{"compound": "Ag2CuSbO4", "space_group": "P-1", "method": "r²SCAN+rVV10", "volume [Å³/atom]": 14}
{"compound": "W3Pb", "space_group": "P4/nmm", "method": "DFT (r2SCAN)", "volume [Å³/atom]": 19}